Simulation summary

## non-crystalline InGaZnO4 bearing 6.9 surface OH groups per nm², reaction O-H* + Sn(iPr)(NMe2)3 → O-Sn(iPr)(NMe2)2* + HNMe2 (first ligand exchange), in-plane supercell area of 1.16 nm²
r2SCAN+rVV10 results
remark: one patch of a glass that a learned potential made
TS bond length of the new H-N bond: 1.38 angstrom
TS bond length of the new Sn-O bond: 2.22 angstrom
saddle-point distance R(O···H) of the bond broken in the reaction: 1.13 angstrom
saddle-point distance R(Sn···N) of the bond broken in the reaction: 2.22 angstrom
lower limit on ν_i of the TS imaginary mode: 546 cm⁻¹

## fragmentation of adsorbed Al(CH2CHCH2)(CH3) into Al(CH3) and CH2CHCH2 adspecies on Al-terminated Ni2Al3(10-11)
rev-vdW-DF2 results
remark: this method missed its lab check
activation barrier relative to the adsorbed reactant: 0.30 eV

## unmodified NiAl (110) surface, ordered monolayer of the thiol C10H5F17S (R-SH → RS* + ½ H2, R = 1H,1H,2H,2H-perfluorodecyl)
optB88-vdW on rev-vdW-DF2 geometries results
remark: not checked against measurements; a small difference, which magnifies errors
differential reaction energy per molecule from 2.47 to 2.89 molecules/nm² (negative = favorable): -2.6 eV
differential reaction energy per molecule from 2.89 to 3.46 molecules/nm² (negative = favorable): -2.1 eV

## CH2(ads) → CH(ads) + H(ads) on Al-terminated D023-ZrAl3(110)
rev-vdW-DF2 results
remark: this method missed its lab check
activation barrier relative to the adsorbed reactant: 1.18 eV

## Al3 Ir1 in P6_3/mmc, decohesion between adjacent (0001) planes, Na3As structure type, stepped cleavage, lateral supercell 8.53 by 8.53 Å with 60° between its edges
r2SCAN+rVV10 on r2SCAN geometries results
remark: not checked against measurements; r2SCAN probably overstates the clean faces' magnetism; may depend on the slab's thickness
relaxed cleavage energy (sum over both faces, most stable structure found in r2SCAN): 3.11 J m-2

## N(CH3)2-elimination step of adsorbed Mo((CH3)3CN)2(N(CH3)2)2 on Mo(321) at an Al areal density of 5.4 nm⁻², yielding Mo((CH3)3CN)2(N(CH3)2)* and N(CH3)2*, in-plane cell area 1.67 nm²
harmonic transition-state theory on RPBE//rev-vdW-DF2 results
remark: may be too fast, as any rise to the separated fragments isn't counted
log10 of the reaction probability per gas-surface collision at 300 °C: -21.3

## transition state for the gas-phase protolysis reaction MoCl2F2 + HF → MoClF3 + HCl, reaction path with spin multiplicity 3
ωB97X-D3(BJ) results
r(Mo–Cl) for the bond being broken: 2.43 angstrom
MBO(Mo–Cl) for the breaking bond: 0.75
r(H–F) for the bond being broken: 1.00 angstrom
MBO(H–F) for the breaking bond: 0.73
Mo-F distance (forming bond): 2.17 angstrom
Mayer bond order of the forming Mo-F bond: 0.34

## homogeneous gas reaction in which Si(OCH3)4 and Zn(C2H5)2 swap ligands to yield Si(CH2CH3)(OCH3)3 and Zn(C2H5)(CH3O)
ωB97M-V//ωB97X-D3(BJ) results
remark: not checked against measurements
ΔH of reaction at 298 K: 47.9 kJ mol⁻¹
ΔG_rxn (100 °C, 1 bar): 39.8 kJ mol⁻¹
ΔG_rxn (200 °C, 1 bar): 37.7 kJ mol⁻¹
ΔG_rxn (300 °C, 1 bar): 35.6 kJ mol⁻¹
ΔG_rxn (400 °C, 1 bar): 33.6 kJ mol⁻¹

## amorphous oxide of In and Zn in the atomic ratio 5:1, O atom (neighbours Zn at 1.91 Å (which has 4 O), In at 2.11 Å (6 O), In at 2.15 Å (6 O)), quench 5, defect-free, rearranged to lower energy, 1 eV broadening, energies calibrated to expt. ZnO peak
r2SCAN with a full core hole results
remark: not checked against measurements; a learned potential made the glass
O K-edge XANES peak height (absolute cross section, peak 1 of 3): 0.96 Mb
O K-edge XAS peak cross-section (peak 2 of 3): 0.91 Mb
σ_peak (O K-edge XAS, peak 3 of 3): 0.34 Mb

## gas-phase silylation Rh(MeCp)(chd) + SiH4 → Rh(SiH3)(chd) + MeCpH, MeCpH: 1-methylcyclopentadiene, chd: 1,3-cyclohexadiene
PBE0-D3(BJ)//ωB97X-D3(BJ) results
remark: not checked against measurements
ΔH of reaction at 298 K: 190.0 kJ mol⁻¹

## amorphous oxide of In and Ga in the atomic ratio 1:5, O atom (neighbours Ga at 1.87 Å (which has 4 O), Ga at 1.90 Å (4 O), Ga at 2.03 Å (4 O); 2.38 Å from the defect) at an O vacancy (charge 0; the missing O was bonded to 1 In and 2 Ga; nearest metals Ga at 1.4 Å, In at 1.7 Å, Ga at 2.6 Å, Ga at 3.5 Å and Ga at 3.5 Å), 1 eV line broadening, absolute energy scale set by the measured peak of ZnO
LAK with a full core hole on r2SCAN geometries results
remark: such values missed their lab check; a learned potential made the glass; includes a lasting rearrangement of the glass
photon energy at which the O K-edge absorption cross section first reaches 0.25 Mb: 531.56 eV
center of gravity of the O K-edge absorption from 528 to 548 eV: 538.41 eV
X-ray absorption peak energy E_p (O K edge, 1st of 4 peaks): 533.6 eV
energy position of oxygen K-edge XANES peak 2 of 4: 535.8 eV
energy of the 3rd of 4 absorption maxima at the oxygen K edge: 538.3 eV
O K-edge XANES peak energy (peak 4 of 4): 544.6 eV

## freestanding (101)-oriented HfO2 thin film 8 cation layers thick, cut from the ferroelectric orthorhombic Pca2_1 phase, ε_biaxial = +1.5%, bare slab, polar axis ∥ [001]
HSE06 on r2SCAN+rVV10 geometries results
remark: not checked against measurements; it may have no barrier to the lower form; only metastable; the k-mesh can miss a band edge
electron affinity χ of the positively poled surface, referenced to the bulk conduction band minimum: 0.44 eV
electron affinity of the P− face measured from the bulk E_C: 2.14 eV

## amorphous oxide of In and Zn in the atomic ratio 1:5, O atom (bonded to 4 Zn; 3.11 Å from the defect) at an O vacancy holding one H (charge +1; as H on metal; the missing O was bonded to 4 Zn; nearest metals Zn at 1.9 Å, Zn at 2.0 Å, Zn at 2.1 Å, Zn at 3.1 Å and Zn at 3.1 Å)
HSE06 on r2SCAN geometries results
remark: such values missed their lab check; a learned potential made the glass
¹⁷O quadrupole coupling C_Q (eQV_zz/h): 3.57 MHz

## As vacancy with extra O near the As-terminated In0.5Ga0.5As(001)/Al2O3 interface, 1.1 Å below the upper Al2O3/As-terminated In0.5Ga0.5As(001) interface (interface 1), in the In0.5Ga0.5As
r²SCAN results
remark: one site in one model; not checked against measurements
oxygen binding energy (positive when bound, relative to the free atom) for a charge-conserving reaction at q = +1: 6.45 eV
oxygen binding energy (positive when bound, relative to the free atom) for a charge-conserving reaction at q = 0: 6.37 eV
binding energy with respect to free atomic oxygen (positive if favorable) for a Fermi level at the In0.5Ga0.5As valence band edge: 6.45 eV
E_bind(O) (isolated-atom reference, exothermic positive, E_F at midgap of In0.5Ga0.5As): 6.45 eV
binding energy with respect to free atomic oxygen for a Fermi level at the In0.5Ga0.5As conduction-band edge (positive means favourable): 6.45 eV

## beta-gallia in C2/m, (Ti_{Ga} + Zn_{Ga}) complex, ground-state structure at each charge state q
DD-r2SCAN results
remark: its two charges lie on unlike sites or axes; not checked against measurements
(0/1+) thermodynamic transition level above the valence band edge: 1.30 eV
pressure dependence of the (+1/0) level above E_V, d(E_T − E_V)/dP: -3 meV/GPa
d[E_C − ε(+1/0)]/dP: 48 meV/GPa

## cubic boron monoarsenide in F-43m, (C_{As} + V_{B}) complex, charge -1, C3v symmetry, local vibrational mode: the 3rd highest of 5, mostly of atoms other than the defect's C, in a phonon gap
r²SCAN results
remark: its lab check passed, but had no case like this; the ground state's spin is unsure; another spin is lower in r2SCAN
harmonic wavenumber: 542 cm⁻¹
harmonic vibrational frequency (64-site supercell, single k-point): 539 cm⁻¹

## a-SiO2/a-InGaZnO4 stack, Ga atom (bonded to 3 O at 1.83 to 1.89 Å and 1 N at 1.91 Å; bonded to the added N; 2.7 Å into the amorphous InGaZnO4 from the interface) at an O vacancy with added N (charge 0; spin moment 1 μB; 1.3 Å into the amorphous InGaZnO4 from the interface) in a stack
HSE results
remark: one small model of the interface
gallium partial atomic charge (IAO scheme, ground state): 1.01 e

## Ge (germanium) in Fd-3m, F interstitial at the perfect screw (0°) dislocation, Burgers vector 1/2⟨110⟩, line along ⟨110⟩, core structure: glide set, reconstructed with a double period, one defect per 16.1 Å of line
r²SCAN results
remark: this method missed its lab check in Si
E_b to the dislocation (q = -1, E_b > 0 attractive): 0.54 eV

## Ge DB (Si3≡Ge•) near the relaxed-Si0.75Ge0.25(001)/SiO2 interface, 0.5 Å into the Si0.75Ge0.25 from interface 2, total charge 0, reaction: Ge• + HF → Ge-F + H
RPBE + transition-state theory with a kT/h prefactor results
remark: one path at one site in one model; the released atom ends up bonded, not free; not checked against measurements
log10 of the ZPE-corrected forward rate constant in s⁻¹ at 125 °C: -0.4
log10 of the ZPE-corrected forward rate constant in s⁻¹ at 400 °C: 5.3

## Re (rhenium) in P6_3/mmc, unsupported (10-10) film with a thickness of 3.11 nm, made, 26-atomic-layer slab, Re termination on both sides, each cut 0.80 Å above the adjacent layer, 300 K, current ∥ [0001]
PBEsol + non-self-consistent spin-orbit coupling on rescaled r2SCAN geometries results
remark: not checked against measurements
ballistic conductance per width G/W at -0.2 eV relative to the Fermi level: 38.8 G₀/nm
ballistic conductance per width G/W at -0.1 eV relative to the Fermi level: 33.7 G₀/nm
ballistic conductance per width G/W at +0.1 eV relative to the Fermi level: 33.2 G₀/nm
ballistic conductance per width G/W at +0.2 eV relative to the Fermi level: 32.7 G₀/nm

## freestanding (100)-oriented Hf0.5Zr0.5O2 thin film 6 cation layers thick, cut from the ferroelectric orthorhombic Pca2_1 phase, c-axis polar, Hf and Zr planes alternating, 1×2 supercell, no adsorbates, 2 Sm replacing Hf plus 1 O vacancy per 51 Å² cell, dopants in the mid-film layers
r2SCAN+rVV10 results
remark: not checked against measurements; the doped film is only metastable; includes a rearrangement of a face; its sign can depend on which middle layer the dopants took
change with doping in E_vac(high) − E_vac(low), with high and low denoting the faces as ranked before doping: -0.46 eV

## bare MgO(100), ligand transfer O* + GeF4 → O-GeF3* + F*, which hands F to a top Mg atom (originally bonded to 5 O), 1.41 nm² cell
r2SCAN+rVV10 results
remark: the saddle may be that of another motion
F-Mg separation at the saddle point (bond formed in the reaction): 1.87 angstrom
Ge-O separation at the saddle point (bond formed in the reaction): 1.72 angstrom
interatomic Ge-F distance in the activated complex (bond cleaved by the reaction): 4.36 angstrom
lower bound on the imaginary frequency of the first-order saddle point: 81 cm⁻¹

## clean Ir(111), band of the Ir-H stretch of IrH bonded to 9 Ir and Si (one mode per cell) at the reacting site before the step SiH3* → SiH2* + H* (earlier: SiH4 dissociates at its bond to H), in-plane cell area of 1.0 nm²
r2SCAN+rVV10 results
remark: such values missed their lab check in r2SCAN+rVV10; one H had left the Si atom beforehand, which the equation doesn't show
harmonic wavenumber: 2108 cm⁻¹
ν_anh (Morse estimate): 2029 cm⁻¹
harmonic band position after H → D exchange: 1494 cm⁻¹

## slab model of the tetragonal Hf0.5Zr0.5O2 (101) surface (P42/nmc, free-standing, 6 cation layers), indexed on a 3.6 × 3.6 × 5.2 Å cell, Hf and Zr in alternate planes, with 2 H2O taken up on each face, doped with 1 La for Hf and 1 interstitial H per 45 Å² cell, dopants in the second cation layer at the face with the higher vacuum level before doping
r2SCAN on r2SCAN+rVV10 geometries results
remark: not checked against measurements; sensitive to the arrangement of H
change with doping in E_vac(high) − E_vac(low), with high and low denoting the faces as ranked before doping: -0.35 eV